Calculated properties

VASP (PBEsol) predicts that the Σ5(210) grain boundary of aluminum doped with two boron atoms has a grain boundary formation energy of 0.095 J/m^2, an interfacial work of separation of 1.82 J/m^2 and an average segregation energy of -0.572 eV per solute.
Our DFT code (PBE) gives W Σ5(210) with B and N a grain boundary formation energy of -2.75 J/m^2, an interfacial work of separation of 5.21 J/m^2 and a dilation perpendicular to the boundary plane of 0.665 Å.
PBE gives the Cu Σ5(310) STGB with C–Sc co-segregation a grain boundary formation energy of -0.784 J/m^2, an average segregation energy of -1.08 eV per solute, a ΔE_seg of the most weakly bound solute of -0.713 eV and a dilation perpendicular to the boundary plane of 1.18 Å.
Our DFT code (PBE) predicts that the (Cu, Sb)-codoped Σ11 (113) Pd GB has a grain boundary formation energy of 0.187 J/m^2, a GB embrittlement potency of 0.203 eV per solute and a dilation perpendicular to the boundary plane of 0.970 Å.
Our DFT code (PBE) gives Co Σ5(310) with B and Hf a grain boundary formation energy of -1.16 J/m^2, an interfacial work of separation of 4.83 J/m^2 and a dilation perpendicular to the boundary plane of 1.20 Å.
VASP (PBEsol) predicts that the Σ5(310) grain boundary of molybdenum doped with two boron atoms has a grain boundary formation energy of -2.37 J/m^2, an interfacial work of separation of 6.25 J/m^2 and a dilation perpendicular to the boundary plane of 0.487 Å.
Our DFT code (PBE) gives the Σ3(112) Fe GB doped with two Zr atoms a grain boundary formation energy of -0.447 J/m^2, an average segregation energy of -0.582 eV per solute and a dilation perpendicular to the boundary plane of 2.27 Å.
VASP (PBEsol) gives V Σ5(310) with N a grain boundary formation energy of 0.655 J/m^2, an average segregation energy of -0.811 eV per solute, a GB embrittlement potency of -0.419 eV per solute and a ΔE_seg of the most weakly bound solute of -0.811 eV.